First-principles data

Formula, Case, Theory, Remark, Result
bare W(110), "reaction CH3O3S* + H2O → MeSO3H + OH* at a full inhibitor layer of methanesulfonic acid (bound by MeSO3H → CH3SO3* + ½ H2; 6.1 per nm²), 1.48 nm² cell, gas at 10 Pa", transition-state theory on optB88-vdW//r2SCAN+rVV10, r2SCAN+rVV10 missed its lab check on layers' densities and losses; a higher saddle may lie on the way; a lower path may exist; the top comes before the co-reactant splits, log10 of the reverse rate constant in s⁻¹ (250 °C) 10.2; log10 of the reaction probability per collision (250 °C) -10.4
bare Ru(0001), "reaction RuO4 → RuO3* + O* at a full inhibitor layer of 2,2,6,6-tetramethyl-3,5-heptanedione (enol) (bound by Hthd → C11H19O2* + ½ H2; 1.9 per nm²), 1.57 nm² cell, gas at 10 Pa", transition-state theory on rev-vdW-DF2//r2SCAN+rVV10, "not checked against measurements; from a constrained structure, not a true saddle; other bonds change too; the inhibitors move aside, over an unknown barrier; the top may be a constrained point on the way into the layer; with estimated vibrations", log10 of the reverse rate constant in s⁻¹ (250 °C) -29.5
"Mo (110), bare", "reaction C4H11OSi* + H2 → SiMe3(OMe) + H* at a full inhibitor layer of methoxytrimethylsilane (bound by SiMe3(OMe) → SiC4H11O* + ½ H2; 2.6 per nm²), 1.54 nm² cell, gas at 10 Pa", transition-state theory on r2SCAN+rVV10, this method missed its lab check on layers' densities and losses; a barrierless path may exist; a higher saddle may lie on the way; a lower path may exist; the saddle covers only part of the step, log10 of the reverse rate constant in s⁻¹ (250 °C) 8.6; log10 of the reaction probability per collision (250 °C) -3.5